Computed values

Within a hydrogen-like model (on r²SCAN's band mass), S on N's site in MoN2 in P-6m2 (remark: a hydrogen-like estimate) is found to have a defect donor level below the conduction band edge of 0.04 eV and a deepest defect level measured from the nearest band edge of 0.04 eV.
tetragonal calcium lanthanum nitride CaLa4N4 in I4/m, tetragonal was studied in DFT (PBEsol) (remark: the magnetic order is undecided), where its magnetic moment per atom equals 0.12 μB/atom.
A neutral N-site vacancy (V_{N}) in monoclinic hafnium zirconium nitride Hf5ZrN5 in C2/m, monoclinic was studied in r2SCAN meta-GGA, where its change in net magnetic moment per vacancy equals 0.00 μ_B.
Be at an interstitial site (Be_{i}) in rhombohedral Ta6V7 intermetallic in R-3m, rhombohedral was studied in r2SCAN meta-GGA, where its binding energy of an extra beryllium atom to the host lattice equals -1.97 eV, its volume occupied by a single inserted Be atom equals 11.2 Å3 and its M_tot(host cell + one Be atom) − M_tot(host cell) equals 0.00 μ_B.
monoclinic strontium mercury selenide Sr2HgSe3 in Cc, monoclinic was studied in r²SCAN+rVV10, where its B0 equals 37 GPa.
monoclinic barium indium fluoride BaIn2F8 in C2/m, monoclinic was studied in DD-r²SCANH with spin-orbit coupling, where its calculated E_gap equals 8.96 eV.
cubic yttrium scandium oxide YSc3O6 in Ia-3, cubic was studied in SCAN, where its magnetic moment per atom equals 0.00 μB/atom.
The (11-23) surface plane of rhombohedral PdAu6 intermetallic in R-3m, rhombohedral was studied in r2SCAN meta-GGA, where its E_surf equals 1.13 J m-2.
Within r²SCAN+rVV10, the (101) surface plane of monoclinic ditellurium pentoxide (Te2O5) in P21, monoclinic is found to have an E_surf of 0.85 J m-2.
orthorhombic NdTeSe2 in Cmcm, orthorhombic was studied in optB86b-vdW (remark: 4f moments left out), where its magnetic moment per atom equals 0.00 μB/atom.
Within r2SCAN meta-GGA, hexagonal Hf5NiAl3 intermetallic in P63/mcm, hexagonal is found to have a magnetic moment per atom of 0.20 μB/atom.
Cu8ZnBe15Ga8Te32 in P-4 was studied in HSEsol, where its density equals 5.68 g/cm^3 and its energy relative to the most stable decomposition products equals 16 meV per atom.
Within DD-RSH-CAM, as a correction to r²SCAN, the (0001) surface plane of rhombohedral Na2SiTeO6 in R3, rhombohedral is found to have an E_vac − E_CBM (DD-RSH-CAM) of -0.53 eV and an E_vac − E_VBM (DD-RSH-CAM, lowest-energy surface) of 7.05 eV.
cubic lithium calcium oxide LiCa26O27 in Fm-3m, cubic was studied in r2SCAN meta-GGA, where its magnetic moment per atom equals 0.00 μB/atom.
Cs2LiRuI6 in P-3m1 was studied in r²SCAN+rVV10, where its calculated E_gap equals 0.51 eV.
Tm2SnTe in I41/amd was studied in r2SCAN meta-GGA, where its formation energy equals -1.18 eV atom⁻¹.